Calculated properties

Formula & Case & Functional & Calculated minimum vertical band gap [eV] \\
\hline
R-phase BiFeO₃ & +2% (10-10) biaxial strain, out-of-plane dimension fixed & r2SCAN & 1.966 \\